DFT results

With r2SCAN+D3(BJ)-ATM+SOC, we obtain for Sr₂Pt₃Sn in No. 166 a density of states N(E) averaged over approximately EF ± 0.2 eV of 0.490 states/eV per atom.
With HSE06 hybrid DFT, we obtain for Rb2NbSeBr3Cl2 in Fmm2 a computed direct gap Eg,dir of 2.415 eV.
With r2SCAN meta-GGA, we obtain for Ba₂Sr₂P₂O in No. 139 (+2% equibiaxial strain in (001)) an average volume per atom of 29.4 Å³/atom.
With GGA-PBEsol, we obtain for MnCoTe in F-43m a calculated density of 8.356 g/cm³, an average nearest-neighbour interatomic distance of 2.498 Å, a lattice parameter a of 5.768 Å and an average distance from the Co site to its 8 nearest neighbors of 2.498 Å.